Simulation summary

3C-carborundum in No. 216, uniaxial [110] strain of +3%, laterally clamped; DFT (PBE); average nearest-neighbor distance: 1.902 Å; shortest C nearest-neighbour distance: 1.902 Å; largest C–ligand distance in the first coordination shell: 1.929 Å
Al4Te2SeS in No. 156; optB88-vdW; atomic volume: 28.0 Å3/atom